Computed values

We ran LAK on SnSiO₄ (space group C2) and found that its mean electron mass is 0.58 m_e. We ran PBEsol on Ba₂ZnMoO₆ (space group Fm-3m) ((001) plane strained biaxially by -2.25%, remaining dimensions unchanged) and found that its mean electron mass is 1.40 m_e. When TaVO₅ (space group Pmn2₁) is calculated with SCAN (remark: doubtful), the mean electron mass is 2.19 m_e. When TeCrO₆ (space group Pm) is calculated with LDA+U, the mean electron mass is 0.99 m_e. When Li₂TaNbO₆ (space group R-3) (at 4 GPa) is calculated with PBE, the mean electron mass is 0.65 m_e. When Y2InN3 (space group Immm) is calculated with PBEsol, the mean electron mass is 0.36 m_e. When Sr2TiSnO6 (space group P4/mmm) is calculated with vdW-DF-C09, the mean electron mass is 0.64 m_e. When Zr₃Hf₃N₈ (space group Imm2) is calculated with PBE, the mean electron mass is 0.26 m_e. When titanium(IV) oxide (space group P4₂/mnm) (lattice fixed to that of SnO₂) is calculated with PBEsol (remark: doubtful), the mean electron mass is 1.08 m_e. Measurements on unstrained TiO2 (anatase, I41/amd) find an electron mass of 1 m_e (single crystal). We ran PBEsol on GaNbO4 (space group P21/c) (on the lattice of AlNbO4) and found that its mean electron mass is 0.87 m_e. When BeHgZn2Te4 (space group C2) (+2.4% biaxial strain in the (001) plane, other dimensions held) is calculated with PBEsol, the mean electron mass is 0.07 m_e. We ran PBE on BaAg2HfTe4 (space group Cmm2) (at 4 GPa) and found that its mean electron mass is 0.32 m_e. When Y₃Au₃Sb₄ (space group I-43d) ((001) plane strained biaxially by +2.4%, remaining dimensions unchanged) is calculated with r²SCAN (remark: doubtful), the mean electron mass is 0.28 m_e. When ScBiAl₂O₆ (space group P-3m1) is calculated with PBE, the mean electron mass is 0.44 m_e. When NaBiO₂ (space group P4mm) is calculated with PBE+D3(BJ), the mean electron mass is 0.32 m_e. When Ca2TiPbO6 (space group Amm2) is calculated with r²SCAN (remark: doubtful), the mean electron mass is 0.66 m_e. We ran r²SCAN on HfZrSiO₆ (space group P3m1) and found that its mean electron mass is 1.56 m_e. We ran PW91 on LaYAl₂O₆ (space group P4/mmm) and found that its mean electron mass is 0.54 m_e. We ran PBE on MgZn₅O₆ (space group P-3m1) (-3% axial strain in the [11-20] direction) and found that its mean electron mass is 0.20 m_e. When Ba2CaWO6 (space group I4/m) (+1.2% biaxial strain in the (110) plane) is calculated with GLLB-SC (remark: doubtful), the mean electron mass is 1.26 m_e. We ran r²SCAN on ScBPAs (space group R3m) and found that its mean electron mass is 0.52 m_e. We ran PBE on GeSc₂Se₂Te₂ (space group Imm2) (-1.2% axial strain in the [001] direction) and found that its mean electron mass is 0.45 m_e. We ran PBE+D3(BJ) on InGaSSe (space group Pm) ([100] axis strained by +1.5%, remaining dimensions unchanged) and found that its mean electron mass is 0.11 m_e. We ran PBE on GeSi₅N₈ (space group I-4) and found that its mean electron mass is 0.83 m_e.